formula & space group & method & density [g/cc] & energy relative to competing phases [meV atom⁻¹] & cohesive energy of the solid [eV per atom] & DOS at the Fermi level [per eV per atom] \\
\hline
Mg₇Hg₂₄RhSe₃₂ & P-43m & r²SCAN+rVV10 & 7.02 & 63 & 2.39 & 0.01 \\